r²SCAN+rVV10 run on AuCu2AgDy4Sr4Te6Se6 (space group Pm), temperature: 100 finished: κph ∥ c (100 K, BTE, r2SCAN) = 1.38 W/mK